Simulation summary

Hf3ZrN2 [C2/m], neutral H interstitial, 36-atom cell, from the pure elements | r²SCAN | defect formation energy -1.16 eV
Ge$_5$Si$_2$C [Cm], neutral antisite germanium on the silicon sublattice (site 2 of 2), 32-atom supercell, elemental reference states | SOGGA11 (remark: doubtful: it includes the strain energy of another functional's geometry) | defect formation energy 0.07 eV
Cr$_3$Si [Pm$\bar{3}$n], yttrium substitutional on chromium, substitution level 1/24 | PET-OMat-S (machine-learned potential) | substitution energy 3.65 eV
SiGe$_3$C$_4$ [Cm], neutral antisite germanium on the carbon sublattice (site 2 of 4), calculated in a cell of 32 atoms | r²SCAN | mean outward shift of the defect site's first shell of neighbours 0.212 Å | largest shift of a host atom 0.296 Å